Crystal & Space group & System & Theory & Plasma energy of the free electrons [eV] & lab value \\
\hline
trigonal Zr2CCl2 & P-3m1 & - & r2SCAN, from the optical spectrum & 2.68 & - \\
orthorhombic MnPtGe & Pnma & wavelength: 633, thickness: 10 & r2SCAN, from the optical spectrum & 3.00 & - \\
PbBi3Te2 & P-3m1 & - & r2SCAN+rVV10, from the optical spectrum & 6.08 & - \\
MgScS2 & Fd-3m & - & r2SCAN, from the optical spectrum & 3.51 & - \\
KBa3Ta4O12 & Im-3m & - & r2SCAN, from the optical spectrum & 4.34 & - \\
hexagonal Al & P6_3/mmc & - & r2SCAN, from the optical spectrum & 10.56 & Al (Fm-3m): plasma energy 14.76 eV (Drude parameter) \\
monoclinic Y2Sc3S6 & C2/m & - & r2SCAN, from the optical spectrum & 4.30 & - \\
cubic K3Mo4O12 & Im-3m & - & r2SCAN, from the optical spectrum & 4.77 & - \\
rhombohedral Cu2Zn3Se5 & R3m & - & r2SCAN, from the optical spectrum & 2.62 & - \\
cubic Li5Mg2Cu4Ge4 & F-43m & - & r2SCAN+rVV10, from the optical spectrum & 5.27 & - \\
tetragonal LiMgAu2Sn2 & P-4m2 & wavelength: 633, thickness: 10 & PBEsol, from the optical spectrum & 6.51 & - \\
tetragonal La2PbSe & P4/mmm & wavelength: 633, thickness: 10 & r2SCAN, from the optical spectrum & 2.20 & - \\